[r²SCAN] In1 Pt1 Ti1 (No. 189): number of electrons in occupied 5p states per In atom = 2.5, indium 5p band centre (filled states only, Fermi level at zero) = -3.48 eV
[r²SCAN] Ag5 La4 Mg1 (No. 123): compression modulus = 54 GPa
[r²SCAN] Sn1 Ti2 (No. 63): net magnetic moment μ = 0.02 Bohr magnetons per atom
[r²SCAN] Cu3 O12 Ta2 Ti2 (No. 12): atomic volume = 10.8 Å³/atom
[r²SCAN] Pd9Pt2Sb (P4/mmm): atomic volume = 15.4 Å³/atom
[r2SCAN+U] RbPuV2O8 (C2/m): net magnetic moment μ = 0.25 Bohr magnetons per atom
[r²SCAN] Sc3P2S (P-3m1): EFG tensor eigenvalue V_zz for P = 0.30 ×10²¹ V/m², EFG asymmetry (P) = 0.00, EFG tensor eigenvalue V_zz for S = -0.55 ×10²¹ V/m², EFG asymmetry (S) = 0.00, size of the S NMR quadrupolar coupling C_Q = 0.922 MHz, highest S NQR frequency = 0.461 MHz
[r2SCAN+rVV10] S3 Sn2 (No. 11), recoil-free γ-ray resonance absorption by tin-119: mean isomer shift δ with respect to CaSnO3 or SnO2 = 2.43 mm/s
[r²SCAN] Ga2 Mn2 Zn1 (No. 12) (remark: metallic, and in good metals electrons carry most of the heat): bulk modulus divided by modulus of rigidity = 2.03, longitudinal sound velocity v_L = 4.21 km/s, transverse elastic wave velocity v_t = 2.30 km/s, v_m = 2.56 km/s, Debye temperature T_D = 305 K, minimum lattice thermal conductivity κ_min = 0.78 W/(m K)
[r2SCAN shifted to the HSE06 gap] H4 Na3 Rh1 (No. 63): refractive index along the a axis at 589 nm = 1.59, b-axis refractive index at 589 nm = 2.06, refractive index n in the crystallographic c direction at λ = 589 nm = 2.08
[r²SCAN] Sr2ZnIn7 (P-4m2): calculated density = 6.25 g cm⁻³
[r²SCAN] O7 Rb2 Sn4 (No. 2): number of electrons in occupied 4p states per Rb atom = 6.0, centre of gravity of the occupied Rb 4p states with respect to the top of the valence band = -10.68 eV, number of electrons in occupied 5s states per Sn atom = 1.1, centre of gravity of the occupied Sn 5s states with respect to the top of the valence band = -5.49 eV, number of electrons in occupied 5p states per Sn atom = 1.1, centre of gravity of the occupied Sn 5p states with respect to the top of the valence band = -3.77 eV
[r2SCAN+rVV10] C15H12CoN6O3 (No. 2): net magnetic moment μ = 0.08 Bohr magnetons per atom
[r²SCAN] CaZn2GaGe (Imm2) (remark: metallic, and in good metals electrons carry most of the heat): bulk modulus divided by modulus of rigidity = 1.51, longitudinal sound velocity v_L = 4.75 km/s, transverse elastic wave velocity v_t = 2.82 km/s, v_m = 3.12 km/s, Debye temperature T_D = 349 K, minimum lattice thermal conductivity κ_min = 0.82 W/(m K)
[r²SCAN] Ti12MoSn3 (Pmmm): number of electrons in occupied 3d states per Ti atom = 2.9, titanium 3d band centre (filled states only, Fermi level at zero) = -1.26 eV, number of electrons in occupied 4d states per Mo atom = 5.5, molybdenum 4d band centre (filled states only, Fermi level at zero) = -1.72 eV, number of electrons in occupied 5s states per Sn atom = 1.4, tin 5s band centre (filled states only, Fermi level at zero) = -8.32 eV
[r²SCAN] VSb (Pnma): average atomic basin volume of vanadium from Bader analysis = 12.7 Å3, average atomic basin volume of antimony from Bader analysis = 28.6 Å3